{"compound": "unimolecular gas-phase decomposition of AlCl(NCO) to AlCl + NCO", "method": "ωB97M-V//ωB97X-D3(BJ)", "remark": "not checked against measurements", "bond strength (BDE, 0 K) [eV]": 2.95}
{"compound": "GaN(10-10)-supported Mo_6 cluster (bare support)", "system": "lowest form found, unreacted with the surface", "method": "HSE06+D3(BJ)//r2SCAN+rVV10", "remark": "the same calculation in r2SCAN+rVV10 missed its lab check; a larger cell may hold a lower, longer shape; rests on an intact structure that is metastable against reacting with the surface; the program warned about an electronic state; the flat form isn't level", "fragmentation energy, N → 4 + 2 atoms, both fragments adsorbed [eV]": 2.07}
{"compound": "splitting of chemisorbed SiHCl3 into adsorbed SiHCl2 and a chlorine adatom on Si-terminated MoSi2(112) with the tetragonal structure", "method": "RPBE//rev-vdW-DF2", "remark": "not checked against measurements", "ΔE of reaction with adsorbates at infinite separation [eV]": -1.25}
{"compound": "(201) cubic CoSi surface", "space_group": "P2_13, cubic", "system": "outer planes as cut: Si/Si/Co/Co at depths of 0.0/0.3/0.4/0.6 Å", "method": "optB88-vdW//rev-vdW-DF2", "remark": "not checked against measurements", "E_vac − EF [eV]": 4.85, "experiment": "CoSi (P213): work function = 4.87 eV (polycrystal)"}
{"compound": "amorphous InZnO_x (In/Zn = 5/1)", "system": "O atom (bonded to 4 In; 3.72 Å from the defect) at interstitial H (charge +1; as a hydroxyl; nearest metals In at 2.6 Å, In at 2.7 Å, In at 2.7 Å, In at 2.8 Å and In at 3.0 Å)", "method": "r²SCAN", "remark": "such values missed their lab check; a learned potential made the glass", "NQCC C_Q for ¹⁷O [MHz]": -1.21, "EFG tensor asymmetry": 0.63}
{"compound": "diamond cubic Si", "system": "Y at an interstitial site, charge +1, spin 1, about C3v symmetry, nucleus: Si with 4 Si at 2.35 to 2.36 Å, 5.99 Å from the atom with the most spin, mean of 3 alike", "method": "HSE06", "remark": "the ground state is unsure; the isotropic part lacks core polarization", "Si-29 contact hyperfine constant [MHz]": -10.3, "A_dip(²⁹Si) (A∥ = A_iso + 2A_dip) [MHz]": -0.19}
{"compound": "amorphous InGaO_x (In/Ga = 1/5)", "system": "Ga atom (neighbours O at 1.89, 1.92, 2.02 and 2.04 Å; nearest metal Ga at 3.08 Å; 1.86 Å from the defect) with the most spin in its sphere at an O vacancy (charge +1; the missing O was bonded to 1 In and 2 Ga; nearest metals Ga at 1.9 Å, In at 2.2 Å, Ga at 2.4 Å, Ga at 3.4 Å and Ga at 3.7 Å)", "method": "HSE06 on r2SCAN geometries", "remark": "a learned potential made the glass; this form is never the stable one in HSE06", "integrated s spin density within the atom's PAW sphere [electrons]": 0.105, "p-projected spin density integrated over the atomic PAW sphere [electrons]": 0.085, "net spin of d character in the atom's projector augmented-wave sphere [electrons]": 0.011}
{"compound": "the gas-phase reaction Mo(O)Me4 → Mo(O)Me3 + Me", "method": "PBE0-D3(BJ)", "d_reactant(Mo-C), leaving ligand [Å]": 2.195, "total Wiberg-Mayer bond order to the leaving ligand": 0.76, "relaxed force constant of the bond that breaks [N/m]": 180, "QTAIM charge of the leaving ligand in the reactant [e]": -0.32, "electronic dissociation energy to frozen fragments [kJ/mol]": 254}
{"compound": "individual Ir atom on the (110) surface of W", "system": "unreacted with the surface", "method": "RPBE", "remark": "the same calculation in r2SCAN+rVV10 missed its lab check", "Eb = E_slab + E_atom − E_slab+atom [eV]": 7.00}
{"compound": "[Ni(C5H7O2)(H2O)4]⁺ in aqueous solution", "system": "octahedral, triplet, ligand bound by 2 carbonyl O; ligand, in any protonation state: acetylacetonate", "method": "ωB97M-V/SMD//B3LYP-D4 with no outer waters", "IAO partial charge of Ni [e]": 1.38, "intrinsic atomic orbital charge on the acetylacetonate ligand [e]": -0.73, "mean IAO partial charge on the H₂O ligands [e]": 0.09, "highest IAO charge on any H atom [e]": 0.433, "spin population at the Ni center": 1.76}
{"compound": "a free-standing (101) film of 8 cation layers cut from non-polar orthorhombic (Pbcn) HfO2", "system": "indexed on a 4.9 × 5.7 × 5.2 Å cell, bare", "method": "r2SCAN+rVV10", "remark": "this method missed its lab check", "cation layer 1–2 spacing change vs. bulk (layer 1 at surface, avg. of both sides) [%]": -35.2, "cation layer 2–3 spacing change vs. bulk (layer 1 at surface, avg. of both sides) [%]": 19.2, "cation layer 3–4 spacing change vs. bulk (layer 1 at surface, avg. of both sides) [%]": -8.4, "cation layer 4–5 spacing change vs. bulk (layer 1 at surface, avg. of both sides) [%]": 7.1}
{"compound": "gas-phase dissociative attachment (e + Al(CF3)Cl → CF3 + AlCl⁻)", "method": "r2SCAN-D4//ωB97X-D3(BJ)", "remark": "not checked against measurements", "thermochemical threshold Eth(0 K) [eV]": 1.08}
{"compound": "the gas-phase dissociative electron attachment e⁻ + Sn(nBu)Cl2 → Sn(nBu)Cl⁻ + Cl", "method": "r2SCAN-D4//ωB97X-D3(BJ)", "remark": "not checked against measurements", "thermochemical threshold Eth(0 K) [eV]": 1.43}
{"compound": "gaseous Nb(NMe2)⁺", "system": "quartet, cation of: (dimethylamido)niobium", "method": "B2GP-PLYP-D3(BJ)//ωB97X-D3(BJ)", "remark": "the doublet is spin-contaminated, so the true gap may differ much", "Eel(doublet) − Eel(quartet) [eV]": 0.53}
{"compound": "extra Bi atom in OSG (SiCOH) in which one quarter of the bridges are CH2", "system": "Fermi level at mid-gap", "method": "r²SCAN", "remark": "not checked against measurements; the glass is a bond-switching model", "q of the most stable charge state [e]": 0.00}
{"compound": "cyclo[C(CH2CH3)(SiI2)CHCHCHCH]* → cyclo[C(CH2CH3)(SiI)CHCHCHCH]* + I* on Ni-terminated δ-Ni2Si(100) (axes b < a < c)", "method": "RPBE//rev-vdW-DF2", "intrinsic activation energy of the surface step, from the adsorbed reactant [eV]": 0.20}
{"compound": "hydroxylated α-Al2O3(0001) with a bridging OH density of 15.3 nm⁻²", "system": "band of the symmetric C-H stretch of CH3 bonded to Si (3 modes per cell) at the reacting site after the step O-H* + SiMe3(NMe2) → O-SiMe3* + HNMe2, 1.4 nm² cell", "method": "PBEsol", "remark": "not checked against measurements; the product may have lower forms; rough, from few k-points", "integrated IR absorption intensity per cell, summed over both in-plane polarisations [km/mol]": 36}
{"compound": "gas-phase negative ion formation via e⁻ + FeOCl → FeO + Cl⁻", "method": "r2SCAN-D4//ωB97X-D3(BJ)", "remark": "not checked against measurements; the double hybrid and the other functionals disagree; a ground state's spin is unsure", "thermochemical threshold Eth(0 K) [eV]": 0.46}
{"compound": "amorphous InGaZnO4 generated with a cooling rate of 3 K/ps", "system": "H atom (of a hydroxyl; nearest O at 0.973 and 2.37 Å; its O has Zn at 2.05 Å (which has 5 O), Zn at 2.08 Å (5 O), In at 2.34 Å (5 O)) at interstitial H (charge +1; as a hydroxyl; nearest metals Zn at 2.5 Å, Zn at 2.6 Å, In at 2.7 Å, Zn at 2.9 Å and Zn at 3.0 Å)", "method": "LAK on r2SCAN geometries", "remark": "such values missed their lab check, which had only other elements; a learned potential made the glass", "NQCC C_Q for ²H [MHz]": 0.282, "EFG tensor asymmetry": 0.04}
{"compound": "β-Si3N4(0001) with surface group densities of 6.0 nm⁻² for NH2 and 6.0 nm⁻² for NH", "system": "etch step (*N)2(*NH)Ge(NH2) + HF(g) + H2O(g) → (*N)2(*NH)GeF + H2O(g) + NH3(g) (HF replacing NH2, with H2O as the proton's relay; Ge in place of the reacting Si atom), 1.50 nm² cell", "method": "transition-state theory on HSE06-D3(BJ)//r2SCAN+rVV10 with a ωB97M-V cluster correction", "remark": "r2SCAN+rVV10 missed its lab check on barriers", "log10 of the rate constant in s⁻¹ for reaction from the adsorbed state at 25 °C": -2.0, "log10 of the rate constant in s⁻¹ for reaction from the adsorbed state at 250 °C": 4.1, "log10 of the rate constant in s⁻¹ for reaction from the adsorbed state at 600 °C": 7.3}
{"compound": "gas-phase reaction BiH2(NMe2) → BiH3 + MeN=CH2", "method": "ωB97M(2)//PBE0-D3(BJ)", "remark": "not checked against measurements", "ΔH^‡(298 K), single step [kJ/mol]": 269.9}
{"compound": "gas-phase ion-pair formation e⁻ + NEtMe → CH3CH2NCH2⁺ + H⁻ + e⁻", "system": "parent molecule: ethylmethylaminyl radical", "method": "ωB97M-V//ωB97X-D3(BJ)", "remark": "not checked against measurements", "thermochemical threshold Eth(0 K) [eV]": 9.55}
{"compound": "cubic AlNi", "space_group": "Pm-3m, cubic", "system": "In-on-Al substitution", "method": "PBEsol + defect scattering theory", "remark": "not checked against measurements", "dilute-limit defect resistivity per at.% [μΩ cm per at.%]": 0.406}
{"compound": "SiBrN(CH3)2* → N(CH3)2* + SiBr* on Si-terminated Mo3Si(110)", "method": "RPBE//rev-vdW-DF2", "intrinsic activation energy of the surface step, from the adsorbed reactant [eV]": 0.67}
{"compound": "noncentrosymmetric orthorhombic Pca2₁ polymorph of ZrO2", "system": "(001) film at +2% biaxial strain, single domain, axis 1 the long one and 3 along the polarization as counted from fluorite", "method": "LDA", "remark": "not checked against measurements", "effective thin-film piezoelectric coefficient d33,f (substrate-clamped, along the surface normal) [pm/V]": -6.95}
{"compound": "one Ne atom on free-standing pristine hexagonal bilayer SiO2", "system": "in its physisorption well", "method": "HSE06-D3(BJ) on r2SCAN+rVV10 geometries", "calculated Γ-point band gap (84-atom sheet supercell) [eV]": 7.34}
{"compound": "the gas-phase ion-pair formation e⁻ + GaFBr → GaF⁺ + Br⁻ + e⁻", "method": "ωB97M-V//ωB97X-D3(BJ)", "remark": "not checked against measurements", "thermochemical threshold Eth(0 K) [eV]": 8.59}
{"compound": "gas-phase reaction GaH2(OH) → GaH2 + OH", "method": "a collision-limit estimate on PBE0-D3(BJ)", "remark": "not checked against measurements", "upper bound on log10(k∞/s⁻¹) at 200 °C": -30.6, "upper bound on log10(k∞/s⁻¹) at 300 °C": -22.2, "upper bound on log10(k∞/s⁻¹) at 400 °C": -16.3}
{"compound": "hydroxylated α-cristobalite SiO2(101) (single silanols, 4.9 OH/nm²)", "system": "band of the O-H stretch of weakly hydrogen-bonded OH bonded to Si (one mode per cell) at the reacting site after the step Mo(CO)6 → Mo(CO)5* + CO, 1.6 nm² cell", "method": "PBEsol", "remark": "such values missed their lab check in r2SCAN+rVV10; the product may have lower forms", "ω_harm [cm-1]": 3698}
{"compound": "Ce-doped polar orthorhombic ZrO2 (Pca2₁) with Ce on 6.25% of cation sites", "system": "(111) film at +2% biaxial strain, one quasi-random Zr30Ce2O64 cell, single domain, axis 1 the long one and 3 along the polarization as counted from fluorite", "method": "LDA", "remark": "not checked against measurements", "effective thin-film piezoelectric coefficient d33,f (substrate-clamped, along the surface normal) [pm/V]": -0.60}
{"compound": "electron-induced cleavage of a free ZrF2(NH2) molecule into neutral ZrF2, the NH2⁺ fragment ion and 2 outgoing electrons", "method": "ωB97M-V//ωB97X-D3(BJ)", "remark": "not checked against measurements; a ground state's spin is unsure", "thermochemical threshold Eth(0 K) [eV]": 15.73}
{"compound": "Mo solutes at the symmetric Σ11 (113)[1-10] tilt boundary in fcc Ir", "system": "substituting for Ir, 1.17 solute atoms per nm²", "method": "LAK + Landauer transport", "remark": "the same calculation in r2SCAN missed its lab check on pure metals' clean boundaries; the solute hardly binds there; the solute's site lies off the boundary plane; may not be converged", "ΔγGB (specific resistance change from the clean GB) [fΩ m²]": 0.064, "RA product [fΩ m²]": 0.362, "⟨R⟩, average electron reflection probability [%]": 42.1, "G/A (Landauer) [×10¹⁵ S/m²]": 1.161}